## Pd7SnBi2P2 (I4/mmm), 119Sn Mössbauer spectrum
r2SCAN results
isomer shift against CaSnO3 or SnO2 (Sn): 1.70 mm/s
quadrupole splitting (Sn): -0.29 mm/s
field gradient Vzz (Sn): 3.47 ×10²¹ V/m²
field gradient's asymmetry (Sn): 0.00

## trigonal Rb₂Sn₂Ge₂O₇ (P3̄m1)
r2SCAN results
theoretical least direct gap: 3.51 eV
theoretical band gap with spin-orbit coupling: 3.00 eV

## tetragonal VZnGa (P4/nmm)
r2SCAN results
interband ε2 (3 eV): 26
interband ε2 (5 eV): 9.2

## orthorhombic BaPt₂B (Ima2)
r2SCAN results
permittivity at 633 nm (ε1): -1.7
permittivity at 633 nm (ε2): 15